Relaxed structures from a DFT study of the reaction Al-N-H* + SiH2Cl2 → Al-N-SiH2Cl* + HCl (next cycle's ligand exchange; following N-H* + AlMe3 → N-AlMe2* + CH4 and then N-AlMe2* + NH3 → N-AlMe(NH2)* + CH4 and then N-AlMe(NH2)* + NH3 → N-Al(NH2)2* + CH4; the grafted Al is bonded to one N and two NH2 of the surface) on β-Si3N4(0001) with 6.0 NH2 and 6.0 NH per nm²

They can include metastable forms, forms that only their symmetry keeps from distorting, and reference structures, such as a clean host or a free molecule. Many lattices were held, and may come from another functional. Learned potentials proposed many of the starting structures, and made any amorphous part.

A slab (1 Al, 2 Cl, 50 H, 71 N and 46 Si atoms), relaxed in r2SCAN+rVV10 with the first 60 atoms held:
170
Lattice="13.1581 0 0 -6.5791 11.3953 0 0 0 25" pbc="T T F"
H 10.907 0.976 6
H 6.859 1.361 6
H 1.971 1.461 6
H 4.328 4.775 6
H 0.28 5.159 6
H 8.55 5.26 6
H -2.251 8.573 6
H 6.859 8.958 6
H 1.971 9.058 6
H 4.546 1.866 6.36
H -0.657 2.727 6.36
H 9.268 3.005 6.359
H -2.033 5.664 6.36
H 5.922 6.525 6.36
H 2.69 6.803 6.359
H 4.546 9.463 6.36
H -0.657 10.323 6.36
H -3.89 10.602 6.359
N 8.772 0 7.197
Si 10.487 0.212 7.197
Si 7.731 1.378 7.197
Si 1.52 2.207 7.197
N -0.203 2.392 7.197
N 4.609 2.426 7.197
N 8.752 2.779 7.197
N 2.193 3.798 7.197
Si 3.908 4.011 7.197
Si 1.152 5.177 7.197
Si 8.099 6.006 7.197
N -1.97 6.225 7.197
N 6.376 6.19 7.197
N 2.173 6.577 7.197
N -4.386 7.597 7.197
Si -2.672 7.809 7.197
Si 7.731 8.975 7.197
Si 1.52 9.804 7.197
N -0.203 9.989 7.197
N 4.609 10.023 7.197
N -4.406 10.375 7.197
N 4.386 0 8.649
N 10.985 1.02 8.649
N 1.97 1.372 8.649
N 6.782 1.406 8.649
Si 5.059 1.591 8.649
Si -1.152 2.42 8.649
Si 9.251 3.586 8.649
N -2.193 3.798 8.649
N 4.406 4.818 8.649
N 0.203 5.205 8.649
N 8.549 5.171 8.649
Si -1.52 5.39 8.649
Si 5.427 6.218 8.649
Si 2.672 7.384 8.649
N 4.386 7.597 8.649
N -2.173 8.617 8.649
N 1.97 8.969 8.649
N 6.782 9.003 8.649
Si 5.059 9.188 8.649
Si -1.152 10.017 8.649
Si -3.908 11.183 8.649
N 8.776 0.002 10.125
Si 10.499 0.201 10.096
Si 7.742 1.393 10.102
Si 1.508 2.207 10.1
N -0.215 2.403 10.086
N 4.616 2.406 10.092
N 8.758 2.801 10.099
N 2.192 3.797 10.125
Si 3.914 3.995 10.108
Si 1.156 5.185 10.102
Si 8.087 6.013 10.104
N -1.962 6.216 10.095
N 6.362 6.192 10.096
N 2.181 6.585 10.089
N -4.389 7.606 10.14
Si -2.666 7.801 10.106
Si 7.729 8.992 10.106
Si 1.509 9.809 10.088
N -0.217 9.977 10.099
N 4.611 10.007 10.1
N -4.402 10.389 10.097
N 11.006 1.012 11.533
Si 5.083 1.561 11.541
Si -1.157 2.423 11.545
Si 2.679 7.393 11.536
N 1.97 8.972 11.534
N 1.956 1.371 11.551
N 6.803 1.407 11.553
Si 9.246 3.622 11.555
N -2.191 3.812 11.649
N 4.411 4.787 11.564
N 0.221 5.248 11.562
N 8.538 5.2 11.565
Si -1.502 5.401 11.563
Si 5.411 6.194 11.552
N 4.387 7.592 11.639
N -2.17 8.592 11.572
N 6.775 9.025 11.561
Si 5.047 9.2 11.587
Si -1.148 9.987 11.571
Si -3.909 11.195 11.558
N -2.184 11.369 11.647
N 4.566 2.399 12.915
N -0.129 2.471 12.911
N 8.733 2.756 12.934
N 6.414 6.222 12.928
N -2.039 6.257 12.946
N 2.21 6.527 12.942
N -4.417 10.325 12.946
Si 10.511 0.224 12.997
Si 7.718 1.384 13.029
Si 1.563 2.226 13.011
Si 3.934 3.969 13.042
Si 1.169 5.163 13.017
Si 8.096 6.009 13.041
Si -2.702 7.83 13.037
Si 7.7 8.972 13.009
Si 1.587 9.854 12.961
N -0.117 10.001 12.955
N 4.517 10.017 12.983
N 2.217 3.813 13.143
N 8.798 0.037 13.165
N 8.739 7.61 13.221
H 4.166 1.774 13.614
H -0.43 3.201 13.563
H -2.432 5.613 13.632
H 2.984 6.509 13.608
H -3.648 10.256 13.617
H -0.433 10.713 13.622
H 9.43 2.814 13.669
H 5.895 6.517 13.751
H 11.968 1.545 14.269
H 1.93 7.979 14.286
N 11.094 1.045 14.392
N 6.738 1.273 14.436
N 2.122 1.417 14.418
N 0.167 5.096 14.417
N -2.261 8.749 14.428
N 2.212 8.961 14.371
N 4.507 4.53 14.547
N 8.632 5.184 14.455
N 6.651 9.154 14.464
H 1.882 0.459 14.609
H 6.016 1.969 14.565
H 5.514 4.439 14.634
H -0.499 5.843 14.559
H -1.285 8.982 14.55
Al 4.26 9.081 14.569
H 8.304 4.249 14.651
H 6.645 10.158 14.652
H 4.267 5.467 14.87
H 10.459 1.52 15.028
N 4.431 7.388 15.238
H 1.771 9.316 15.222
H 7.279 1.156 15.289
H 2.241 1.976 15.252
H 0.652 4.869 15.277
H 8.714 5.728 15.302
H -2.677 8.448 15.299
H 7.131 8.723 15.254
H 5.317 7.164 15.681
H 4.528 11.202 15.769
H 3.733 7.237 15.966
N 4.2 10.294 16.166
H 1.457 10.545 16.584
H 4.926 9.924 16.781
Cl 9.256 1.485 16.914
Si 2.767 10.578 17.261
Cl 2.55 8.402 17.767
H 3.11 10.883 18.653

A slab (1 Al, 1 Cl, 49 H, 71 N and 46 Si atoms), relaxed in r2SCAN+rVV10 with the first 60 atoms held:
168
Lattice="13.1581 0 0 -6.5791 11.3953 0 0 0 25" pbc="T T F"
H 10.907 0.976 6
H 6.859 1.361 6
H 1.971 1.461 6
H 4.328 4.775 6
H 0.28 5.159 6
H 8.55 5.26 6
H -2.251 8.573 6
H 6.859 8.958 6
H 1.971 9.058 6
H 4.546 1.866 6.36
H -0.657 2.727 6.36
H 9.268 3.005 6.359
H -2.033 5.664 6.36
H 5.922 6.525 6.36
H 2.69 6.803 6.359
H 4.546 9.463 6.36
H -0.657 10.323 6.36
H -3.89 10.602 6.359
N 8.772 0 7.197
Si 10.487 0.212 7.197
Si 7.731 1.378 7.197
Si 1.52 2.207 7.197
N -0.203 2.392 7.197
N 4.609 2.426 7.197
N 8.752 2.779 7.197
N 2.193 3.798 7.197
Si 3.908 4.011 7.197
Si 1.152 5.177 7.197
Si 8.099 6.006 7.197
N -1.97 6.225 7.197
N 6.376 6.19 7.197
N 2.173 6.577 7.197
N -4.386 7.597 7.197
Si -2.672 7.809 7.197
Si 7.731 8.975 7.197
Si 1.52 9.804 7.197
N -0.203 9.989 7.197
N 4.609 10.023 7.197
N -4.406 10.375 7.197
N 4.386 0 8.649
N 10.985 1.02 8.649
N 1.97 1.372 8.649
N 6.782 1.406 8.649
Si 5.059 1.591 8.649
Si -1.152 2.42 8.649
Si 9.251 3.586 8.649
N -2.193 3.798 8.649
N 4.406 4.818 8.649
N 0.203 5.205 8.649
N 8.549 5.171 8.649
Si -1.52 5.39 8.649
Si 5.427 6.218 8.649
Si 2.672 7.384 8.649
N 4.386 7.597 8.649
N -2.173 8.617 8.649
N 1.97 8.969 8.649
N 6.782 9.003 8.649
Si 5.059 9.188 8.649
Si -1.152 10.017 8.649
Si -3.908 11.183 8.649
N 8.773 0.003 10.121
Si 10.494 0.203 10.095
Si 7.741 1.393 10.098
Si 1.508 2.206 10.102
N -0.215 2.4 10.09
N 4.611 2.405 10.092
N 8.756 2.799 10.096
N 2.192 3.797 10.125
Si 3.913 3.997 10.107
Si 1.158 5.186 10.103
Si 8.086 6.011 10.102
N -1.96 6.213 10.097
N 6.361 6.192 10.098
N 2.182 6.588 10.095
N -4.386 7.602 10.133
Si -2.664 7.798 10.105
Si 7.732 8.988 10.099
Si 1.51 9.809 10.091
N -0.216 9.976 10.099
N 4.612 10.011 10.099
N -4.401 10.387 10.097
N 10.987 1.022 11.53
N 6.791 1.404 11.543
Si 5.072 1.557 11.539
Si 2.678 7.398 11.547
N 1.978 8.979 11.54
N 6.779 9.011 11.547
N 1.958 1.37 11.553
Si -1.159 2.417 11.55
Si 9.245 3.615 11.555
N -2.191 3.807 11.65
N 4.407 4.793 11.564
N 0.222 5.237 11.563
N 8.539 5.192 11.558
Si -1.5 5.393 11.563
Si 5.41 6.202 11.555
N -2.166 8.588 11.568
Si 5.053 9.214 11.588
Si -1.146 9.982 11.572
Si -3.916 11.19 11.564
N 4.388 7.603 11.653
N -2.19 11.362 11.655
N -0.142 2.427 12.926
N 4.565 2.399 12.915
N 8.724 2.76 12.937
N 6.42 6.22 12.929
Si 10.503 0.237 12.995
Si 7.716 1.384 13.006
Si 1.554 2.22 13.014
Si 3.928 3.97 13.036
Si 1.165 5.165 13.02
Si 8.105 6.001 13.03
N -2.02 6.251 12.951
N 2.188 6.543 12.951
Si -2.691 7.82 13.031
Si 7.707 8.944 12.988
Si 1.593 9.847 12.975
N -0.116 9.983 12.958
N 4.564 10.056 12.987
N -4.437 10.32 12.954
N 8.788 0.037 13.148
N 2.21 3.81 13.143
N 8.756 7.596 13.194
H 4.151 1.774 13.606
H 9.507 2.67 13.591
H -0.468 3.126 13.597
H -2.432 5.611 13.631
H 2.941 6.564 13.641
H -3.668 10.25 13.624
H -0.443 10.691 13.621
H 5.909 6.516 13.755
N 10.87 1.253 14.347
N 6.729 1.263 14.419
N 2.132 1.419 14.423
N 0.171 5.084 14.427
N 8.65 5.185 14.445
N -2.268 8.743 14.427
N 2.257 9.036 14.413
N 6.652 9.024 14.435
H 11.824 1.528 14.529
N 4.512 4.532 14.541
H 1.898 8.086 14.495
H 1.87 0.469 14.632
H 6.017 1.963 14.577
H 8.379 4.221 14.58
H 5.521 4.435 14.604
H -0.505 5.82 14.581
H -1.293 8.967 14.567
Al 4.466 9.108 14.592
H 4.299 5.488 14.828
H 6.721 9.978 14.79
H 10.338 1.073 15.186
H 2.27 1.987 15.246
N 4.386 7.376 15.249
H 7.042 8.452 15.183
H 1.987 9.557 15.247
H 7.234 1.052 15.271
H 0.657 4.832 15.278
H 8.625 5.716 15.306
H -2.714 8.456 15.288
H 5.182 7.1 15.819
H 3.577 7.198 15.837
H 4.856 11.125 16.027
N 4.526 10.174 16.132
Si 4.782 9.542 17.669
Cl 6.612 8.497 17.876
H 3.778 8.524 18.046
H 4.871 10.597 18.704

A slab (1 Al, 1 Cl, 49 H, 71 N and 46 Si atoms), relaxed in r2SCAN+rVV10 with the first 60 atoms held:
168
Lattice="13.1581 0 0 -6.5791 11.3953 0 0 0 25" pbc="T T F"
H 10.907 0.976 6
H 6.859 1.361 6
H 1.971 1.461 6
H 4.328 4.775 6
H 0.28 5.159 6
H 8.55 5.26 6
H -2.251 8.573 6
H 6.859 8.958 6
H 1.971 9.058 6
H 4.546 1.866 6.36
H -0.657 2.727 6.36
H 9.268 3.005 6.359
H -2.033 5.664 6.36
H 5.922 6.525 6.36
H 2.69 6.803 6.359
H 4.546 9.463 6.36
H -0.657 10.323 6.36
H -3.89 10.602 6.359
N 8.772 0 7.197
Si 10.487 0.212 7.197
Si 7.731 1.378 7.197
Si 1.52 2.207 7.197
N -0.203 2.392 7.197
N 4.609 2.426 7.197
N 8.752 2.779 7.197
N 2.193 3.798 7.197
Si 3.908 4.011 7.197
Si 1.152 5.177 7.197
Si 8.099 6.006 7.197
N -1.97 6.225 7.197
N 6.376 6.19 7.197
N 2.173 6.577 7.197
N -4.386 7.597 7.197
Si -2.672 7.809 7.197
Si 7.731 8.975 7.197
Si 1.52 9.804 7.197
N -0.203 9.989 7.197
N 4.609 10.023 7.197
N -4.406 10.375 7.197
N 4.386 0 8.649
N 10.985 1.02 8.649
N 1.97 1.372 8.649
N 6.782 1.406 8.649
Si 5.059 1.591 8.649
Si -1.152 2.42 8.649
Si 9.251 3.586 8.649
N -2.193 3.798 8.649
N 4.406 4.818 8.649
N 0.203 5.205 8.649
N 8.549 5.171 8.649
Si -1.52 5.39 8.649
Si 5.427 6.218 8.649
Si 2.672 7.384 8.649
N 4.386 7.597 8.649
N -2.173 8.617 8.649
N 1.97 8.969 8.649
N 6.782 9.003 8.649
Si 5.059 9.188 8.649
Si -1.152 10.017 8.649
Si -3.908 11.183 8.649
N 8.773 0.003 10.118
Si 10.495 0.203 10.095
Si 7.741 1.393 10.098
Si 1.508 2.206 10.102
N -0.215 2.401 10.09
N 4.611 2.405 10.092
N 8.755 2.8 10.095
N 2.192 3.797 10.125
Si 3.913 3.997 10.107
Si 1.159 5.186 10.102
Si 8.086 6.011 10.101
N -1.96 6.214 10.097
N 6.361 6.193 10.098
N 2.183 6.588 10.094
N -4.386 7.603 10.135
Si -2.664 7.798 10.104
Si 7.732 8.988 10.099
Si 1.51 9.81 10.091
N -0.216 9.976 10.099
N 4.613 10.011 10.101
N -4.402 10.388 10.098
N 10.99 1.021 11.53
N 6.791 1.404 11.542
Si 5.073 1.557 11.539
Si -1.159 2.417 11.549
Si 2.679 7.398 11.546
N 1.98 8.979 11.538
N 6.779 9.01 11.548
N 1.956 1.37 11.554
Si 9.243 3.614 11.555
N -2.192 3.807 11.65
N 4.407 4.794 11.564
N 0.222 5.238 11.562
N 8.54 5.193 11.557
Si -1.5 5.393 11.562
Si 5.41 6.202 11.555
N -2.166 8.589 11.568
Si 5.053 9.215 11.592
Si -1.145 9.984 11.572
Si -3.917 11.19 11.565
N 4.389 7.603 11.654
N -2.191 11.363 11.656
N -0.142 2.432 12.925
N 4.566 2.401 12.915
N 8.718 2.763 12.937
N 6.422 6.221 12.929
Si 10.502 0.239 12.996
Si 7.714 1.383 13.009
Si 1.553 2.221 13.014
Si 3.928 3.971 13.036
Si 1.165 5.166 13.018
Si 8.106 5.999 13.029
N -2.019 6.25 12.951
N 2.19 6.542 12.951
Si -2.688 7.819 13.03
Si 7.709 8.942 12.986
Si 1.594 9.848 12.973
N -0.116 9.983 12.957
N 4.569 10.057 12.995
N -4.438 10.32 12.957
N 8.789 0.038 13.139
N 2.21 3.811 13.144
N 8.758 7.595 13.197
H 4.162 1.776 13.61
H 9.501 2.668 13.591
H -0.466 3.133 13.593
H -2.431 5.608 13.628
H 2.944 6.561 13.639
H -3.666 10.246 13.623
H -0.437 10.697 13.619
H 5.905 6.503 13.757
N 10.86 1.272 14.338
N 6.732 1.252 14.42
N 2.127 1.419 14.423
N 0.171 5.087 14.427
N 8.654 5.184 14.443
N -2.263 8.743 14.425
N 2.246 9.041 14.419
N 6.656 9.009 14.445
H 11.81 1.559 14.518
N 4.51 4.535 14.542
H 1.898 8.084 14.476
H 1.872 0.466 14.626
H 6.026 1.952 14.602
H 8.39 4.22 14.59
H 5.518 4.424 14.61
H -0.5 5.827 14.579
H -1.288 8.978 14.555
Al 4.461 9.116 14.606
H 4.305 5.495 14.826
H 6.756 9.945 14.836
H 10.33 1.086 15.178
H 2.27 1.984 15.248
N 4.37 7.378 15.247
H 7.047 8.39 15.154
H 1.901 9.553 15.233
H 7.223 0.985 15.264
H 0.662 4.841 15.277
H 8.687 5.717 15.3
H -2.69 8.44 15.291
H 3.549 7.214 15.825
H 5.15 7.135 15.853
H 4.995 11.126 15.946
N 4.583 10.215 16.116
Cl 1.775 10.996 17.367
Si 3.712 10.142 17.543
H 3.419 8.746 17.933
H 4.307 10.906 18.661

A slab (1 Al, 1 Cl, 49 H, 71 N and 46 Si atoms), relaxed in r2SCAN+rVV10 with the first 60 atoms held:
168
Lattice="13.1581 0 0 -6.5791 11.3953 0 0 0 25" pbc="T T F"
H 10.907 0.976 6
H 6.859 1.361 6
H 1.971 1.461 6
H 4.328 4.775 6
H 0.28 5.159 6
H 8.55 5.26 6
H -2.251 8.573 6
H 6.859 8.958 6
H 1.971 9.058 6
H 4.546 1.866 6.36
H -0.657 2.727 6.36
H 9.268 3.005 6.359
H -2.033 5.664 6.36
H 5.922 6.525 6.36
H 2.69 6.803 6.359
H 4.546 9.463 6.36
H -0.657 10.323 6.36
H -3.89 10.602 6.359
N 8.772 0 7.197
Si 10.487 0.212 7.197
Si 7.731 1.378 7.197
Si 1.52 2.207 7.197
N -0.203 2.392 7.197
N 4.609 2.426 7.197
N 8.752 2.779 7.197
N 2.193 3.798 7.197
Si 3.908 4.011 7.197
Si 1.152 5.177 7.197
Si 8.099 6.006 7.197
N -1.97 6.225 7.197
N 6.376 6.19 7.197
N 2.173 6.577 7.197
N -4.386 7.597 7.197
Si -2.672 7.809 7.197
Si 7.731 8.975 7.197
Si 1.52 9.804 7.197
N -0.203 9.989 7.197
N 4.609 10.023 7.197
N -4.406 10.375 7.197
N 4.386 0 8.649
N 10.985 1.02 8.649
N 1.97 1.372 8.649
N 6.782 1.406 8.649
Si 5.059 1.591 8.649
Si -1.152 2.42 8.649
Si 9.251 3.586 8.649
N -2.193 3.798 8.649
N 4.406 4.818 8.649
N 0.203 5.205 8.649
N 8.549 5.171 8.649
Si -1.52 5.39 8.649
Si 5.427 6.218 8.649
Si 2.672 7.384 8.649
N 4.386 7.597 8.649
N -2.173 8.617 8.649
N 1.97 8.969 8.649
N 6.782 9.003 8.649
Si 5.059 9.188 8.649
Si -1.152 10.017 8.649
Si -3.908 11.183 8.649
N 8.773 0.003 10.119
Si 10.495 0.203 10.095
Si 7.741 1.393 10.098
Si 1.508 2.206 10.102
N -0.215 2.401 10.089
N 4.61 2.405 10.092
N 8.755 2.8 10.095
N 2.192 3.797 10.126
Si 3.913 3.997 10.107
Si 1.158 5.186 10.102
Si 8.087 6.011 10.101
N -1.96 6.214 10.097
N 6.361 6.193 10.098
N 2.183 6.588 10.094
N -4.386 7.603 10.135
Si -2.664 7.798 10.105
Si 7.732 8.988 10.099
Si 1.51 9.81 10.091
N -0.216 9.977 10.099
N 4.613 10.01 10.101
N -4.402 10.388 10.098
N 10.99 1.02 11.53
N 6.791 1.403 11.542
Si 5.073 1.557 11.539
Si -1.16 2.417 11.549
Si 2.679 7.398 11.546
N 1.98 8.979 11.538
N 6.779 9.01 11.548
N 1.956 1.37 11.554
Si 9.243 3.614 11.555
N -2.192 3.807 11.649
N 4.408 4.794 11.564
N 0.223 5.238 11.563
N 8.54 5.193 11.556
Si -1.5 5.392 11.562
Si 5.41 6.202 11.554
N -2.166 8.589 11.568
Si 5.053 9.216 11.592
Si -1.145 9.984 11.572
Si -3.917 11.19 11.565
N 4.389 7.603 11.653
N -2.191 11.363 11.656
N -0.142 2.434 12.924
N 4.566 2.401 12.914
N 8.719 2.763 12.937
N 6.422 6.221 12.928
Si 10.503 0.24 12.997
Si 7.714 1.383 13.008
Si 1.553 2.221 13.015
Si 3.929 3.971 13.037
Si 1.166 5.165 13.019
Si 8.106 6 13.028
N -2.02 6.25 12.951
N 2.191 6.541 12.95
Si -2.688 7.819 13.03
Si 7.709 8.942 12.987
Si 1.594 9.848 12.972
N -0.115 9.985 12.957
N 4.57 10.057 12.995
N -4.438 10.32 12.957
N 8.789 0.038 13.139
N 2.211 3.81 13.146
N 8.758 7.595 13.196
H 4.165 1.775 13.612
H 9.502 2.669 13.59
H -0.466 3.135 13.592
H -2.43 5.609 13.63
H 2.944 6.561 13.639
H -3.665 10.246 13.623
H -0.438 10.698 13.618
H 5.906 6.507 13.756
N 10.862 1.273 14.337
N 6.732 1.255 14.419
N 2.121 1.417 14.425
N 0.171 5.088 14.427
N 8.649 5.182 14.443
N -2.261 8.743 14.425
N 2.248 9.04 14.416
N 6.657 9.006 14.445
H 11.811 1.565 14.518
N 4.516 4.534 14.541
H 1.901 8.083 14.471
H 1.867 0.464 14.625
H 6.028 1.957 14.601
H 8.386 4.216 14.582
H 5.524 4.433 14.602
H -0.498 5.83 14.579
H -1.286 8.979 14.551
Al 4.459 9.116 14.607
H 4.303 5.491 14.83
H 6.754 9.941 14.84
H 10.327 1.101 15.177
H 7.049 8.386 15.153
H 1.902 9.549 15.233
H 7.222 0.985 15.264
H 2.263 1.98 15.251
H 0.661 4.841 15.278
H 8.656 5.711 15.304
N 4.366 7.38 15.251
H -2.684 8.437 15.291
H 5.15 7.13 15.849
H 3.549 7.221 15.835
H 4.98 11.135 15.934
N 4.582 10.22 16.113
Cl 1.757 10.95 17.356
Si 3.716 10.15 17.543
H 3.459 8.756 17.964
H 4.294 10.954 18.643

A slab (1 Al, 1 Cl, 49 H, 71 N and 46 Si atoms), relaxed in r2SCAN+rVV10 with the first 60 atoms held:
168
Lattice="13.1581 0 0 -6.5791 11.3953 0 0 0 25" pbc="T T F"
H 10.907 0.976 6
H 6.859 1.361 6
H 1.971 1.461 6
H 4.328 4.775 6
H 0.28 5.159 6
H 8.55 5.26 6
H -2.251 8.573 6
H 6.859 8.958 6
H 1.971 9.058 6
H 4.546 1.866 6.36
H -0.657 2.727 6.36
H 9.268 3.005 6.359
H -2.033 5.664 6.36
H 5.922 6.525 6.36
H 2.69 6.803 6.359
H 4.546 9.463 6.36
H -0.657 10.323 6.36
H -3.89 10.602 6.359
N 8.772 0 7.197
Si 10.487 0.212 7.197
Si 7.731 1.378 7.197
Si 1.52 2.207 7.197
N -0.203 2.392 7.197
N 4.609 2.426 7.197
N 8.752 2.779 7.197
N 2.193 3.798 7.197
Si 3.908 4.011 7.197
Si 1.152 5.177 7.197
Si 8.099 6.006 7.197
N -1.97 6.225 7.197
N 6.376 6.19 7.197
N 2.173 6.577 7.197
N -4.386 7.597 7.197
Si -2.672 7.809 7.197
Si 7.731 8.975 7.197
Si 1.52 9.804 7.197
N -0.203 9.989 7.197
N 4.609 10.023 7.197
N -4.406 10.375 7.197
N 4.386 0 8.649
N 10.985 1.02 8.649
N 1.97 1.372 8.649
N 6.782 1.406 8.649
Si 5.059 1.591 8.649
Si -1.152 2.42 8.649
Si 9.251 3.586 8.649
N -2.193 3.798 8.649
N 4.406 4.818 8.649
N 0.203 5.205 8.649
N 8.549 5.171 8.649
Si -1.52 5.39 8.649
Si 5.427 6.218 8.649
Si 2.672 7.384 8.649
N 4.386 7.597 8.649
N -2.173 8.617 8.649
N 1.97 8.969 8.649
N 6.782 9.003 8.649
Si 5.059 9.188 8.649
Si -1.152 10.017 8.649
Si -3.908 11.183 8.649
N 8.773 0.003 10.118
Si 10.495 0.203 10.094
Si 7.741 1.393 10.098
Si 1.508 2.206 10.102
N -0.215 2.401 10.089
N 4.611 2.405 10.092
N 8.756 2.799 10.095
N 2.192 3.797 10.126
Si 3.913 3.997 10.107
Si 1.158 5.186 10.102
Si 8.086 6.011 10.101
N -1.96 6.214 10.097
N 6.361 6.193 10.098
N 2.183 6.588 10.095
N -4.386 7.603 10.136
Si -2.664 7.798 10.104
Si 7.732 8.988 10.099
Si 1.51 9.81 10.091
N -0.217 9.976 10.099
N 4.613 10.011 10.101
N -4.402 10.388 10.098
N 10.99 1.021 11.529
N 6.792 1.404 11.542
Si 5.074 1.557 11.539
Si -1.159 2.417 11.549
Si 2.678 7.398 11.546
N 1.98 8.979 11.539
N 6.779 9.011 11.548
N 1.956 1.37 11.554
Si 9.244 3.613 11.555
N -2.192 3.807 11.649
N 4.407 4.794 11.564
N 0.223 5.238 11.563
N 8.54 5.193 11.557
Si -1.5 5.392 11.562
Si 5.409 6.203 11.554
N -2.166 8.589 11.569
Si 5.052 9.215 11.591
Si -1.146 9.983 11.572
Si -3.917 11.191 11.565
N 4.388 7.603 11.652
N -2.191 11.363 11.657
N -0.141 2.432 12.924
N 4.566 2.401 12.913
N 8.721 2.762 12.937
N 6.421 6.223 12.928
Si 10.503 0.24 12.996
Si 7.715 1.384 13.009
Si 1.553 2.222 13.015
Si 3.929 3.971 13.037
Si 1.166 5.166 13.02
Si 8.105 6 13.028
N -2.02 6.25 12.95
N 2.19 6.543 12.951
Si -2.688 7.819 13.03
Si 7.708 8.943 12.986
Si 1.594 9.848 12.973
N -0.116 9.984 12.958
N 4.569 10.057 12.994
N -4.439 10.321 12.957
N 8.789 0.038 13.138
N 2.211 3.811 13.147
N 8.757 7.595 13.197
H 4.168 1.775 13.612
H 9.503 2.668 13.591
H -0.468 3.13 13.594
H -2.428 5.608 13.631
H 2.943 6.564 13.641
H -3.666 10.245 13.623
H -0.438 10.697 13.619
H 5.904 6.507 13.755
N 10.863 1.27 14.338
N 6.734 1.256 14.42
N 2.121 1.42 14.425
N 0.171 5.088 14.428
N 8.645 5.182 14.444
N -2.264 8.741 14.427
N 2.246 9.043 14.419
N 6.656 9.011 14.446
H 11.817 1.547 14.52
N 4.517 4.533 14.541
H 1.897 8.087 14.48
H 1.876 0.465 14.628
H 6.034 1.961 14.605
H 8.383 4.216 14.581
H 5.527 4.436 14.597
H -0.497 5.83 14.582
H -1.289 8.975 14.558
Al 4.465 9.118 14.606
H 4.302 5.488 14.831
H 6.763 9.946 14.839
H 10.338 1.074 15.179
H 2.277 1.984 15.248
N 4.37 7.38 15.244
H 7.044 8.388 15.153
H 1.901 9.557 15.232
H 7.225 0.985 15.264
H 0.661 4.838 15.277
H 8.641 5.71 15.305
H -2.691 8.434 15.291
H 5.152 7.13 15.844
H 3.552 7.222 15.828
H 5.009 11.118 15.967
N 4.581 10.212 16.122
Cl 1.766 10.988 17.362
Si 3.701 10.132 17.543
H 3.403 8.735 17.925
H 4.291 10.89 18.668
